clean (001) face of TiSi$_2$ in the C54 structure, surface Ti atom (bonded to 8 Si, and to N of the adsorbate; level with the adsorbate-free surface's top heavy atom) beside intact adsorbed NF3, surface coverage 0.64 nm⁻²
functional: RPBE ΔSCF on r2SCAN+rVV10 geometries
remark: its lab check passed, but had no case like this; the thin slab distorts; the surface is metastable, as it has a lower form; at best metastable, as a reacted form is lower
binding energy offset of the titanium 2p3/2 photoemission peak from the substrate's own peak: 0.38 eV

an isolated pair of neutral Cl and Re atoms, lowest electronic state found, relative to the separate atoms
functional: scalar-relativistic LDA
remark: not checked against measurements; lacks spin-orbit coupling, which matters here
interatomic potential at 1.6 Å: 3.725 eV
interatomic potential at 1.8 Å: -2.056 eV
interatomic potential at 2 Å: -3.977 eV